Formula	Symmetry	Method	Remark	Result
Ca5GaBr5	C2/m	r²SCAN+rVV10	-	nearest neighbours (Ca–Ga) 2.82 Å; nearest neighbours (Ca–Br) 2.98 Å
AgNb$_{4}$O$_{13}$As	#63	r²SCAN	-	field gradient Vzz (Ag) -11.1 ×10²¹ V/m²; field gradient's asymmetry (Ag) 0.92; field gradient Vzz (As) -0.74 ×10²¹ V/m²; field gradient's asymmetry (As) 0.02; quadrupole coupling size (As) 5.56 MHz; highest NQR line (As) 2.78 MHz
CaIrZnIn	C2/m	r²SCAN	metallic, and in good metals electrons carry most of the heat	bulk over shear modulus 2.47; longitudinal sound speed 3.47 km/s; transverse sound speed 1.78 km/s; mean sound speed 1.99 km/s; Debye temperature 215 K; minimum lattice thermal conductivity 0.52 W/(m K)
Ag$_{2}$CaTe$_{2}$	#164	HSE	-	theoretical band gap 1.83 eV
C$_{9}$H$_{6}$N$_{2}$O$_{2}$S	#2	r²SCAN+rVV10	-	energy above hull 225 meV/atom; cohesive energy 5.27 eV/atom; density 1.64 g/cm³
Rh$_{5}$NpCaP$_{2}$	#123	r²SCAN	-	resistivity times mean free path along worst axis 25.2 ×10⁻¹⁶ Ω m²
AuHf$_{3}$C	#221	r²SCAN	-	volume 17.5 Å³ per atom
InYbTlTe$_{3}$	#63	r²SCAN+rVV10	-	net spin moment (with spin-orbit coupling) 0.08 μB per formula unit